Calculated properties

compound, system, functional, remark, result
α-quartz SiO2(10-10) surface with 7.6 vicinal Si-OH groups per nm², "etch step (*O)SiF3 + HF(g) + H2O(g) → *OH + H2O(g) + SiF4(g) (HF breaking the last Si-O back bond, with H2O as the proton's relay; once the site has reacted with 2 HF), 1.31 nm² cell", rev-vdW-DF2//r²SCAN+rVV10, r2SCAN+rVV10 missed its lab check on barriers; a higher saddle may lie on the way; a lower path may exist; the saddle covers only a later part of the step, activation barrier (from the adsorbed state) 1.27 eV; transition-state energy (relative to the separated reactants) 0.01 eV
chlorine-passivated Si(100)-2×1 surface with one chlorine atom on each dimer atom, "etch step (*Si)2(*SiCl)CCl + HCl(g) → (*Si)2CHCl + *SiCl2 (HCl breaking the C-Si dimer bond; C in place of the reacting Si atom), 1.18 nm² cell", HSE06-D3(BJ)//r²SCAN+rVV10 with a ωB97M-V cluster correction, r2SCAN+rVV10 missed its lab check on barriers; a lower path may exist, activation barrier (from the adsorbed state) 2.11 eV; transition-state energy (relative to the separated reactants) 1.96 eV; reverse barrier 3.38 eV; overall barrier (largest rise from any state to a later one) 2.11 eV